| Compound | Symmetry | Case | Functional | Remark | Segregation energy per Mg atom from the bulk to the relaxed fracture surface (negative for an embrittler) [eV] | Relative shift of the relaxed separation work from the pure-crystal value [%] |
|---|---|---|---|---|---|---|
| Cu | No. 225 | cleavage fracture on a (111) plane decorated with Mg_Cu substitutional defects, magnesium sheet concentration 4.52/nm², equivalent to 1 in every 4 primitive planar cells, neutral supercell, split at an interlayer distance of 2.06 Å | RPBE on rescaled r2SCAN geometries | the same calculation in r2SCAN missed its lab check | -0.39 | -11.9 |